Simulation summary

We ran ωB97M-V/C-PCM//B3LYP-D4 on HF + SiH(OH)(AsH2)(SiH3) → SiF(OH)(AsH2)(SiH3) + H2 (in water) (1 mol dm⁻³ in pure water, undissociated forms, no explicit solvent) (remark: checked against only a few measurements) and found that its Gibbs free energy change for the reaction at 25 °C is -117.2 kJ/mol.

When an O atom (bonded to 2 Ga and 1 Zn; 2.81 Å from the defect) at an O vacancy holding one H (charge +1; as H on metal; the missing O was bonded to 1 In and 2 Ga; nearest metals Ga at 1.7 Å, In at 2.2 Å, Ga at 2.5 Å, Zn at 3.0 Å and Ga at 3.5 Å) in InGaZnO4 in a low-density amorphous state at 5.53 g/cm³ is calculated with r²SCAN (remark: not checked against measurements; a learned potential made the glass; without the cell's charged background, about 0.2 eV higher per unit of positive charge; with the core hole its sign may differ), the initial-state ΔBE(O 1s) vs. the O mean in the defect-free film is 0.28 eV and the O 1s binding energy shift without final-state effects, relative to the same atom in the absence of the defect is -0.02 eV.

We ran scalar-relativistic CCSD(T) on a pair of neutral C and Ag atoms in vacuum (state: lowest found, energy reference: free atoms) (remark: not checked against measurements) and found that its interatomic potential at 1.6 Å is 0.092 eV and its interatomic potential at 1.8 Å is -1.234 eV.

When the reaction Rh(C2H4)2(Cp)* → Rh(cyclo[CCHCHCHCH])(C2H4)2* + H* on Rh(111) precovered with 3.8 NH per nm² (1.57 nm² cell) is calculated with r2SCAN+rVV10//rev-vdW-DF2 (remark: the same calculation in rev-vdW-DF2 missed its lab check on clean surfaces' barriers; the slab's lower magnetic state isn't used), the forward activation barrier from the adsorbed reactant is 0.58 eV and the ΔETS relative to the clean surface (gas-phase reference for both) is 0.54 eV.

We ran r2SCAN+rVV10 on ZrO2 + 6.25 at.% Ba (cation basis), orthorhombic Pbca, antipolar, with 3.12% of O sites empty to balance the dopant charge (fully relaxed, single Zr30Ba2O62 SQS) and found that its average Bader charge of Ba is 1.54 e, its average Bader charge of Zr is 2.68 e and its average Bader charge of O is -1.34 e.

When one H2O molecule in Si36O75H6 model of amorphous SiO2 with a 1:6 OH-to-Si ratio is calculated with transition-state theory on PBE0-D3(BJ) on r2SCAN+rVV10 geometries (remark: not checked against measurements; the glass is a bond-switching model; may hold only below about 10^1 Pa; uncertain by an order of magnitude or more; a real film may be far more permeable; in some cells a lower path may be missing), the common logarithm of the infinite-dilution permeability in mol m⁻¹ s⁻¹ Pa⁻¹ at T = 25 °C (median of 5 supercells) is -20.7.

When SiI4 on the TiN(111) surface passivated by a complete layer of NH where the next N layer would be (undissociated, 1.08 molecules/nm²) is calculated with vdW-DF2 (remark: not checked against measurements; an idealized termination), the Ead (negative values indicate attraction to the surface) is -0.95 eV.

When the etch step (*N)SiF3 + HF(g) + NH3(g) → *NH + NH3(g) + SiF4(g) (HF breaking the last Si-N back bond, with NH3 as the proton's relay; once the site has reacted with 2 HF; the site also has a dative bond) on Si3N4(0001) (β phase) covered by NH2 at 6.0 per nm² and NH at 6.0 per nm² (lateral cell area of 1.50 nm²) is calculated with RPBE//r2SCAN+rVV10 (remark: not checked against measurements; the reference surface relaxed to a lower form), the initial-state coadsorption energy E_coads for both molecules (negative values indicate binding) is -0.60 eV, the overall reaction energy, separated reactants to separated products is -1.05 eV, the energy of the adsorbed product state with respect to the separated reactants is -1.08 eV and the E_des,total (both gaseous products) is 0.03 eV.

When an N atom (bonded to 2 C and Zr; one of 2 alike) of intact adsorbed Zr(NMe2)4 on amorphous HfO2 with 6.7 OH per nm² (coverage 0.84 per nm²) is calculated with HSE06 ΔSCF on r2SCAN+rVV10 geometries (remark: its lab check passed, but had no case like this; one small patch, and a learned potential made the glass; at best metastable, as a reacted form is lower; a bond of the surface opens), the N 1s core-level binding energy (CLBE, from the surface's pre-adsorption vacuum level, aligned to one measured peak) is 402.22 eV.

When the ligand transfer O* + PCl3 → O-PCl2* + Cl*, which hands Cl to a top Zn atom (originally bonded to 3 O) on bare (10-10) face of hexagonal wurtzite ZnO (lateral cell area of 1.34 nm²) is calculated with r2SCAN+rVV10, the ZPVE correction to ΔE_rxn (product relative to separated reactants) is 0.02 eV.

We ran harmonic transition-state theory on rev-vdW-DF2 on the reaction Ru(dmbd)(CO)3* + O* → Ru(dmbd)(CO)2* + CO2* on Ru(0001) (dmbd: 2,3-dimethylbutadiene) (remark: this method missed its lab check on barriers; only an estimate, as no saddle converged) and found that its log10 of the reverse rate constant in s⁻¹ at 300 °C, per site at unit coverages is 5.9.

When the reaction O-H* + Ru(EtCp)(dmpd) → O-Ru(EtCp)* + Hdmpd (Ru(EtCp)(dmpd) = (2,4-dimethylpentadienyl)(ethylcyclopentadienyl)ruthenium) on OH-terminated amorphous Al2O3 (7.2 OH nm⁻²) (cell footprint 1.11 nm², gas pressure set to 10 Pa) is calculated with transition-state theory on optB88-vdW//r2SCAN+rVV10 (remark: r2SCAN+rVV10 missed its lab check on sticking probabilities; crowded by its periodic images; one patch of a glass that a learned potential made; the slab has a lower form), the Arrhenius activation energy at 250 °C, relative to the adsorbed state is 1.18 eV, the log10 of the first-order rate constant for reaction of the adsorbed species, in s⁻¹, at 250 °C is 0.3, the log10(k_rev/s⁻¹) at 250 °C is 9.1 and the log10 of the probability of reaction per gas-surface collision at 250 °C is -5.4.